First-principles data

* CS2 (carbon bisulfide) (Pnma), at 2 GPa: vdW-DF3-opt2 lowest optical phonon frequency at Γ (imaginary shown as negative) 36.99 cm^-1
* MnFe8Pd2Ni (Pmm2), +2.4% uniaxial strain along [001]: HSE06 net magnetic moment μ 2.46 Bohr magnetons per atom
* IrCo2Cu2Al (Imm2): PBEsol lattice constant a 4.135 Å, cell parameter along the b axis 4.924 Å, unit-cell parameter c 7.174 Å, theoretical density 10.55 g/cc, mean NN distance 2.403 Å, shortest bond length from Al to its first coordination sphere 2.411 Å
* Mg2Au2Ga (Immm), biaxially strained by +2% in the (010) plane: mBEEF average volume per atom 18.9 Å³ per atom
* PbHgZnTe3 (I4mm), at 1 GPa: SevenNet-0 (machine-learned potential) average volume per atom 29.1 Å³ per atom
* HgSnSeTe (Amm2), with the lattice vectors of PbSnSeTe: SCAN electronic density of states near the Fermi level (within about 0.2 eV) 0.502 states/eV per atom, average vF 5.168 10⁵ m/s
* Pb4HgSe5 (I4/mmm): PET-MAD-S 1.6 (machine-learned potential) elastic stiffness constant C44 13.49 GPa, VRH Poisson's ratio 0.308
* Fe8Si (I4/mmm), ISPIN = 1: HSE06 average volume per atom 10.0 Å³ per atom
* BaPbNCl (Pmm2): BEEF-vdW average volume per atom 28.8 Å³ per atom
* TiVRh (P2/c), biaxially strained by +1.5% in the (001) plane: PBEsol calculated E_gap 0.00 eV
* Fe4CoSn2 (R-3m): MACE-MPA-0 (machine-learned potential) average volume per atom 13.9 Å³ per atom
* CaPb3Ge2O8 (C2), [010] axis strained uniaxially by +1%: r²SCAN effective mass of electrons 1.28 m_0
* MgIn2ZrN4 (Pmm2): PBEsol K0 147 GPa
* BaMg2P2O8 (P-3), -3% biaxial strain in the (0001) plane: PBEsol effective mass of electrons 0.50 m_0
* ε-bismuth trioxide, uniaxial ε_[100] = +2%, ε⊥ = 0: HSE06 onset of the high-absorption region (α ≥ 10/μm) 4.123 eV, spectral reflectance at 589 nm 15.55 %, refractive index at 589 nm 2.302, imaginary refractive index (589 nm) 0.000, refractive index at 193 nm 2.440, imaginary refractive index (193 nm) 1.540; vs lab value: unstrained Bi2O3 (cubic): refractive index = 2.42 (at 589 nm)
* Ni3Fe2Co (Cm): MEAM (force field) shear modulus (VRH average) 76.29 GPa, Young's modulus (Voigt–Reuss–Hill average) 201.6 GPa, VRH Poisson's ratio 0.321, longitudinal sound velocity vl (polycrystalline) 5.857 km/s, polycrystalline transverse sound velocity 3.005 km/s, ΘD (elastic) 445.8 K
* MoMnCl5 (C2/c): r²SCAN effective mass of electrons 1.24 m_0
* Sc3Ti3FeBiSb (P-62c): MVS calculated E_gap 0.00 eV
* HfMnCoSn (F-43m): PET-OMat-S (machine-learned potential) (remark: without LO-TO splitting) highest optical phonon frequency at Γ 236 cm^-1
* Cs2PdIClBr2 (Pm): PBEsol+DMFT maximum long-time d-shell magnetic moment in the paramagnetic phase 0.023 μ_B, largest instantaneous d-shell moment m_inst 0.792 μ_B
* C5H4Br2OS2 (C2/c): r2SCAN+D3(BJ) effective mass of electrons 2.14 m_0
* C8H18N4O6 (P21/c), at 1 GPa: N12 calculated E_gap 3.68 eV
* AuInGeSe2S2 (C2), [100] axis strained uniaxially by +0.8%: GLLB-SC (remark: doubtful) hole eff. mass (directional harmonic avg.) 0.407 m_0
* CoMn (Pnma): r2SCAN+rVV10 electronic density of states near the Fermi level (within about 0.2 eV) 0.957 states/eV per atom